Simulation summary

## 6-layer stack of BN in Ab Bc Ca Ab Bc Ca stacking, sites lettered from the bottom, anions in capitals
rev-vdW-DF2 results
remark: not checked against measurements
mean on-site electrostatic potential of layer 2 with respect to that of layer 1 (layers labeled from the bottom): 163.0 mV
mean on-site electrostatic potential of layer 3 with respect to that of layer 2 (layers labeled from the bottom): 143.3 mV
mean on-site electrostatic potential of layer 4 with respect to that of layer 3 (layers labeled from the bottom): 141.8 mV
mean on-site electrostatic potential of layer 5 with respect to that of layer 4 (layers labeled from the bottom): 140.0 mV
mean on-site electrostatic potential of layer 6 with respect to that of layer 5 (layers labeled from the bottom): 107.9 mV

## 5-layer stack of WS2 in AbA CaC AcA CaC AcA stacking, sites lettered from the bottom, anions in capitals
rev-vdW-DF2 results
remark: not checked against measurements
mean on-site electrostatic potential of layer 2 with respect to that of layer 1 (layers labeled from the bottom): 68.3 mV
mean on-site electrostatic potential of layer 3 with respect to that of layer 2 (layers labeled from the bottom): -0.1 mV
mean on-site electrostatic potential of layer 4 with respect to that of layer 3 (layers labeled from the bottom): -0.1 mV
mean on-site electrostatic potential of layer 5 with respect to that of layer 4 (layers labeled from the bottom): -8.1 mV

## 5-layer stack of WSe2 in AbA BcB AbA BcB CaC stacking, sites lettered from the bottom, anions in capitals
rev-vdW-DF2 results
remark: not checked against measurements
mean on-site electrostatic potential of layer 2 with respect to that of layer 1 (layers labeled from the bottom): -40.8 mV
mean on-site electrostatic potential of layer 3 with respect to that of layer 2 (layers labeled from the bottom): 50.1 mV
mean on-site electrostatic potential of layer 4 with respect to that of layer 3 (layers labeled from the bottom): -52.1 mV
mean on-site electrostatic potential of layer 5 with respect to that of layer 4 (layers labeled from the bottom): -61.9 mV

## 4-layer stack of H-MoTe2 in AbA BcB CbC BaB stacking, sites lettered from the bottom, anions in capitals
HSE06 on r2SCAN+rVV10 geometries results
remark: not checked against measurements
mean on-site electrostatic potential of layer 2 with respect to that of layer 1 (layers labeled from the bottom): -42.0 mV
mean on-site electrostatic potential of layer 3 with respect to that of layer 2 (layers labeled from the bottom): -2.0 mV
mean on-site electrostatic potential of layer 4 with respect to that of layer 3 (layers labeled from the bottom): -58.4 mV

## a 4-layer stack of MoS2 in AbA CaC AbA BaB stacking, sites lettered from the bottom, anions in capitals
rev-vdW-DF2 results
remark: not checked against measurements
mean on-site electrostatic potential of layer 2 with respect to that of layer 1 (layers labeled from the bottom): 70.1 mV
mean on-site electrostatic potential of layer 3 with respect to that of layer 2 (layers labeled from the bottom): -62.0 mV
mean on-site electrostatic potential of layer 4 with respect to that of layer 3 (layers labeled from the bottom): -10.3 mV